r2SCAN+rVV10 gives PH3 on GaN(10-10) with NH2 on all top Ga sites and H on all top N sites, one per site (molecular adsorbate, areal density 1.01 nm⁻²) a slab deformation energy of 0.00 eV, an adsorbate preparation energy of 0.00 eV, an adsorbate-slab interaction energy, excluding deformation energies of -0.27 eV, a dispersion component of the adsorption energy from the nonlocal correlation functional of -0.15 eV, a change in zero-point energy upon adsorption of 0.04 eV and a highest harmonic wavenumber of the adsorbate of 2398 1/cm.
r2SCAN+rVV10 gives SF4 adsorbed on bare monoclinic HfO2(-111) (coverage 0.76 per nm², intact) (remark: at best metastable, as a reacted form is lower in r2SCAN+rVV10) a slab deformation energy of 0.31 eV, an adsorbate preparation energy of 0.56 eV, an adsorbate-slab interaction energy, excluding deformation energies of -1.86 eV, a dispersion component of the adsorption energy from the nonlocal correlation functional of -0.32 eV, a change in zero-point energy upon adsorption of 0.02 eV and a highest harmonic wavenumber of the adsorbate of 807 1/cm.